formula  symmetry  system  functional  remark  result
TiPdSi2  P21/m, monoclinic  (100) biaxial strain, ε = -1.2%  PBEsol  -  a-axis length 4.942 Å; cell length b 3.480 Å; c 6.778 Å; volumetric mass density 6.011 g/cm3; average nearest-neighbor distance ⟨d_NN⟩ 2.420 Å; shortest Pd nearest-neighbour distance 2.402 Å
Cd3SeTe2  P3m1, trigonal  -  RPBE  -  theoretical bandgap energy 0.50 eV
Y2GaN3  I4/mmm  -  r2SCAN  -  bulk modulus K 162 GPa
Cu2ZnSnSe4  I-42m  -1.6% biaxial strain in the (001) plane  PBEsol  -  energy difference ΔE with respect to the unstrained lattice 2.770 meV atom⁻¹; average of the two in-plane principal stresses (tension taken as positive) -1.188 GPa
L12 PdCu3  -  -  r2SCAN  -  DOS within ~0.2 eV of E_F 0.344 states/eV per atom; average Fermi velocity 6.800 10⁵ m/s
Ge5Si7  P3m1, trigonal  +2% uniaxial strain parallel to [1-100]  PBEsol  -  energy difference ΔE with respect to the unstrained lattice 3.793 meV atom⁻¹; applied uniaxial stress (σ > 0 for tension) 2.797 GPa
Al3PBiSb  P3m1, trigonal  -  PBE  without LO-TO splitting  highest Γ-point phonon frequency 402 cm⁻¹
TlGaSSe  P3m1, trigonal  (0001) biaxial strain, ε = +2.25%  PBE+D3(BJ)  -  energy difference ΔE with respect to the unstrained lattice 6.218 meV atom⁻¹; average of the two in-plane principal stresses (tension taken as positive) 1.705 GPa
SnSiC2  P-6m2  -  r²SCAN+rVV10  -  E_form 1.04 eV per atom
RbPbI2Br  P4/mmm  at 1.5 GPa  HSE06@PBE  -  theoretical bandgap energy 1.58 eV
indium niobate  P-4m2, tetragonal  -  PBEsol  -  volumetric mass density 6.770 g/cm3; average nearest-neighbor distance ⟨d_NN⟩ 2.015 Å; a-axis length 3.502 Å; c 5.436 Å; ⟨d⟩ from the In site to its 4 NNs 2.081 Å
CuGaO2  R3m  -  r2SCAN  doubtful: it includes the strain energy of another functional's geometry  E_form -1.17 eV per atom